Calculated properties

At the rev-vdW-DF2 level, the dissociation of adsorbed CH3C into adsorbed CH2C and H on Ru(10-11) shows a C-H distance in the transition state (breaking bond) of 1.66 Å, a magnitude of the transition state's imaginary frequency (rigid slab) of 804 cm-1, a net Bader charge on the adsorbate in the transition state of -0.58 e and a zero-point correction to the forward barrier of -0.13 eV. According to rev-vdW-DF2, the dissociation of adsorbed CH3C(CH2)CH2 into adsorbed CH3C(CH)CH2 and H on Mo(110) has a C-H distance in the transition state (breaking bond) of 1.74 Å, a magnitude of the transition state's imaginary frequency (rigid slab) of 844 cm-1, a net Bader charge on the adsorbate in the transition state of -1.11 e and a zero-point correction to the forward barrier of -0.15 eV. At the rev-vdW-DF2 level, the dissociation of adsorbed CH3C(O)CHCHCHCH into adsorbed CH2C(O)CHCHCHCH and H on Rh(111) shows a C-H distance in the transition state (breaking bond) of 1.41 Å, a magnitude of the transition state's imaginary frequency (rigid slab) of 699 cm-1, a net Bader charge on the adsorbate in the transition state of -0.60 e and a zero-point correction to the forward barrier of -0.16 eV.